Computed values

Q: What does DFT (PBEsol) give for the point defect S_Cl (site 2 of 2) in RbCl (No. 160) (25% S substitution) (remark: doubtful: differences from other cells or methods may come from unequal k-meshes, smearings or other settings)?
A: The highest spin magnetic moment among all atomic sites is 0.928 μB.

Q: What does PET-OMat-S+D3(BJ) (machine-learned potential) give for the Rb2LiCrBr6 (10-10) surface (No. 164) (18.9 Å thick film)?
A: The γ_surf is 0.19 J/m^2.